Simulation summary

| crystal | case | method | remark | transition level above valence band of 4H-SiC (0/-1) [eV] |
|---|---|---|---|---|
| interstitial C near the interface of SiO2 on 4H-SiC(11-20) | 0.9 Å into the amorphous SiO2 from interface 1, bonded to 1 C + 2 Si at charge +2, bonded to 1 C + 2 Si at charge -2 | r2SCAN meta-GGA | one site in one model; includes a wider rearrangement of the stack; the defect moves or rebonds away from this site; the same calculation in HSE06 missed its lab check | 1.83 |